First-principles data

According to r2SCAN shifted to the HSE06 gap, F4InK3 [Pmn21] has a n (E ∥ a, λ = 589 nm) of 1.67, an index of refraction for b-polarized light (589 nm) of 1.68 and a refractive index along the c axis at 589 nm of 1.65.